Calculated properties

r2SCAN0 predicts that YP3O9 (space group Cc) has an E_f of -2.80 eV/atom. r2SCAN meta-GGA gives SrV2O6 (space group Cc) an E_f of -2.77 eV/atom. HSE06 hybrid DFT gives corundum-type Tm2S3 an E_f of -2.29 eV/atom. DFT (PBE) gives titanium selenide (TiSe) (space group Pnma) an E_f of -1.12 eV/atom. When TiSe (phase not stated) is measured, the formation enthalpy is -222 kJ/mol (298.15 K, provisional value, uncertainty 42 kJ/mol, phase homogeneity range uncertain, calorimetry). r2SCAN+rVV10 gives Tl2C15F2 (space group P1) an E_f of -0.37 eV/atom. DFT (PBE) gives the Pt-Ga compound Pt2Ga (space group Pnma) an E_f of -0.53 eV/atom. r2SCAN meta-GGA gives beta-ThCl4 an E_f of -2.51 eV/atom. As measured, it has a formation enthalpy of -1186.6 kJ/mol (298.15 K). r2SCAN+U gives MnCl3 (space group C2/c) an E_f of -1.17 eV/atom. DFT (PBEsol) predicts that the Th-Pt-Sn compound ThPt5Sn (space group R-3) has an E_f of -0.79 eV/atom. DFT (PBE) gives inverse perovskite Ba3SiO an E_f of -1.23 eV/atom. r2SCAN+rVV10 gives CsCl-type CdSe an E_f of -0.14 eV/atom. In the lab, CdSe (P63mc) shows a formation enthalpy of -136 kJ/mol. r2SCAN meta-GGA predicts that Ti5Cu3As6 (space group P-3m1) has an E_f of -0.66 eV/atom. r2SCAN meta-GGA gives HfSeS (space group R-3m) an E_f of -1.67 eV/atom. r2SCAN meta-GGA gives manganese silver oxide (MnAg10O2) (space group R-3m) an E_f of -0.44 eV/atom. r2SCAN meta-GGA predicts that SrFeO2F (space group Ima2) has an E_f of -2.71 eV/atom. r2SCAN+rVV10 predicts that Tl2SnAs2O6 (space group P-3m1) has an E_f of -1.37 eV/atom.